Calculated properties

Q: What does r2SCAN+rVV10 give for H2S on the fluorinated (0001) surface of wurtzite ZnO, bridging F density 5.6 nm⁻² (coverage 0.92 per nm², reacted: split into SH (on Zn) and H (on F), 1 S-H bond opened) (remark: not checked against measurements; the slab has an unscreened polarization field; other products may be lower)?
A: The energy of reactive adsorption from the gas phase, negative for exothermic adsorption is -1.06 eV.

Q: What does rev-vdW-DF2 give for TaF5 adsorbed on the clean NiSi(010) surface, indexed in the Pnma setting with b shortest (coverage 0.89 per nm², reacted: split into TaF4 (on Si) and F (on Si), 1 Ta-F bond opened) (remark: not checked against measurements; the thin slab distorts; counts from the monomer, though the vapour can be largely dimers; other products may be lower)?
A: The energy of reactive adsorption from the gas phase, negative for exothermic adsorption is -1.78 eV.

Task: estimate the RPBE result for H2Se adsorbed on bare CoSi2(111), ending in a Si-Co-Si trilayer (coverage 0.91 per nm², reacted: split into SeH (on Co and Si) and H (on Co), 1 Se-H bond opened) (remark: not checked against measurements; other products may be lower).
Answer: energy of reactive adsorption from the gas phase, negative for exothermic adsorption -1.38 eV

Task: estimate the HSE06-D3//r2SCAN+rVV10 result for HCl adsorbed on bare GaN(10-10) (coverage 1.01 per nm², reacted: split into Cl (on Ga) and H (on N), 1 Cl-H bond opened) (remark: not checked against measurements).
Answer: energy of reactive adsorption from the gas phase, negative for exothermic adsorption -3.24 eV

Q: What does HSE06-D3//r2SCAN+rVV10 give for hexafluoroacetylacetone (enol) adsorbed on bare bixbyite Y2O3(111) (coverage 0.52 per nm², reacted: split into C5HO2F6 (on Y) and H (on O), 1 O-H bond opened) (remark: not checked against measurements; other products may be lower)?
A: The energy of reactive adsorption from the gas phase, negative for exothermic adsorption is -3.88 eV.

Q: What does HSE06-D3//r2SCAN+rVV10 give for ZnEt2 adsorbed on Ge(100)-(2×1), with one H on each dimer atom (coverage 0.78 per nm², reacted: split into ZnC2H5 (on Ge) and C2H5 (on Ge), 1 Zn-C bond opened) (remark: not checked against measurements; other products may be lower)?
A: The energy of reactive adsorption from the gas phase, negative for exothermic adsorption is -0.93 eV.

Task: estimate the r2SCAN+rVV10 result for Hf(NMe2)4 adsorbed on 4H-SiC(0001), with one OH on each top Si atom (coverage 1.02 per nm², reacted: HfC8H25N4 (with H from the surface, on O)) (remark: not checked against measurements; an idealized termination; other products may be lower).
Answer: energy of reactive adsorption from the gas phase, negative for exothermic adsorption -1.67 eV

Q: What does vdW-DF2 give for TiBr4(ads) on clean W(110) (coverage 0.88 per nm², reacted: split into TiBr2 (on W) and 2 × Br (on W), 2 Br-Ti bonds opened) (remark: the same calculation in r2SCAN+rVV10 missed its lab check; other products may be lower)?
A: The energy of reactive adsorption from the gas phase, negative for exothermic adsorption is -2.52 eV.

Task: estimate the r2SCAN+rVV10 result for HNCO on α-cristobalite SiO2(101) with 4.9 single silanols per nm² (coverage 0.61 per nm², reacted: CH2NO2 (with OH from the surface, on Si)) (remark: this method missed its lab check; other products may be lower).
Answer: energy of reactive adsorption from the gas phase, negative for exothermic adsorption -0.64 eV

Q: What does rev-vdW-DF2//r2SCAN+rVV10 give for the HCl/anatase TiO2(001) adsorption system with a bare substrate (coverage 0.78 per nm², reacted: split into Cl (on Ti) and H (on O), 1 Cl-H bond opened) (remark: not checked against measurements; the real surface's reconstruction is left out; other products may be lower)?
A: The energy of reactive adsorption from the gas phase, negative for exothermic adsorption is -2.04 eV.

Q: What does rev-vdW-DF2//r2SCAN+rVV10 give for F2 on fluorinated β-Ga2O3(010) (2.9 terminal F and 8.7 bridging F per nm²) (coverage 0.73 per nm², reacted: split into F (on O) and F (on Ga), 1 F-F bond opened) (remark: not checked against measurements; the surface is metastable, as it has a lower form; other products may be lower)?
A: The energy of reactive adsorption from the gas phase, negative for exothermic adsorption is -1.24 eV.

Q: What does rev-vdW-DF2//r2SCAN+rVV10 give for ZnMe2 adsorbed on hydroxylated bixbyite In2O3(111), with 3.4 bridging OH per nm² (coverage 0.56 per nm², reacted: split into ZnCH3 (on O) and CH3 (on O), 1 Zn-C bond opened) (remark: not checked against measurements; electrons probably enter the slab's conduction band, so it's sensitive to the cell and method; other products may be lower)?
A: The energy of reactive adsorption from the gas phase, negative for exothermic adsorption is -1.50 eV.